Computed values

r2SCAN gives BeMgTe2 in Pna21 a formation energy of -0.72 eV per atom.
r2SCAN predicts that Ba6Ga2O in P21/c (remark: the magnetic order is undecided) has a largest atomic moment of 0.07 μB, a magnetisation of 0.04 T and a size of the spin polarisation at Fermi level of 4 %.